Task: estimate the PET-OMat-S (machine-learned potential) result for Ga3SbAs2 (I-4m2).
Answer: bulk modulus 53 GPa

Q: What does PBE+D3(BJ) give for VReS4 (P-3m1) ((0001) in-plane biaxial strain of +1%)?
A: The volume is 16.6 Å³ per atom.

Q: What does DFT-PBEsol give for RuCo3Si4 (R3) (-3% strain applied along the [1-100] axis)?
A: The volume is 11.1 Å³ per atom.

Task: estimate the GLLB-SC result for a sheet of Sb2SeTe2 (remark: doubtful).
Answer: calculated smallest direct gap 1.543 eV

Task: estimate the DFT-PBE result for NiMn (P4/mmm) (+1.5% strain applied along the [001] axis).
Answer: net magnetic moment 0.00 μB per atom

Task: estimate the SevenNet-l3i5 (machine-learned potential) result for CdMnSeTe (Cm).
Answer: bulk modulus 42 GPa

Task: estimate the DFT-PBEsol result for MgBe4Au3 (R3) (remark: doubtful: it includes the strain energy of another functional's geometry).
Answer: formation energy -0.15 eV per atom

Task: estimate the PET-OMat-S+D3(BJ) (machine-learned potential) result for Ga2S3 (P-3m1).
Answer: elastic constant C44 20.49 GPa and Poisson's ratio (Hill average) 0.251

Task: estimate the DFT-PBEsol result for Al3InP4 (P-43m) (-0.5% strain applied along the [001] axis).
Answer: calculated smallest direct gap 1.596 eV

Q: What does DFT-PBE give for Pb3SeTe2 (P-6m2)?
A: The volume is 33.7 Å³ per atom.

Q: What does PBEsol+D3 give for Zn2SeTe (Pmn21)?
A: The lowest optical phonon at the zone centre (negative if imaginary) is 26.30 cm⁻¹.

Task: estimate the PW91 result for Co2InNi (Cmmm).
Answer: net magnetic moment 0.69 μB per atom